Calculated properties

## Cs2IrOCl5 (space group Cmcm, #63)
r2SCAN results
inverse absorption coefficient α⁻¹ at 30.4 nm from time-dependent density functional theory: 66.7 nm
inverse absorption coefficient α⁻¹ at 58.4 nm from time-dependent density functional theory: 9.1 nm
reflectivity at 30.4 nm (TDDFT): 0.43 %
reflectivity at 58.4 nm (TDDFT): 12.2 %

## white tin (elemental tin)
r2SCAN results
inverse absorption coefficient α⁻¹ at 30.4 nm from time-dependent density functional theory: 33.5 nm
inverse absorption coefficient α⁻¹ at 58.4 nm from time-dependent density functional theory: 165.8 nm
reflectivity at 30.4 nm (TDDFT): 0.14 %
reflectivity at 58.4 nm (TDDFT): 0.10 %

## spinel Yb2FeS4
r2SCAN results
inverse absorption coefficient α⁻¹ at 30.4 nm from time-dependent density functional theory: 24.2 nm
inverse absorption coefficient α⁻¹ at 58.4 nm from time-dependent density functional theory: 19.0 nm
reflectivity at 30.4 nm (TDDFT): 0.57 %
reflectivity at 58.4 nm (TDDFT): 7 %

## Cu3Ru4O12 (space group Im-3, #204)
r2SCAN results
inverse absorption coefficient α⁻¹ at 30.4 nm from time-dependent density functional theory: 12.1 nm
inverse absorption coefficient α⁻¹ at 58.4 nm from time-dependent density functional theory: 6.2 nm
reflectivity at 30.4 nm (TDDFT): 1.64 %
reflectivity at 58.4 nm (TDDFT): 12.3 %

## FeB-type YPt
r2SCAN results
inverse absorption coefficient α⁻¹ at 30.4 nm from time-dependent density functional theory: 9.8 nm
inverse absorption coefficient α⁻¹ at 58.4 nm from time-dependent density functional theory: 12.8 nm
reflectivity at 30.4 nm (TDDFT): 3.06 %
reflectivity at 58.4 nm (TDDFT): 3.4 %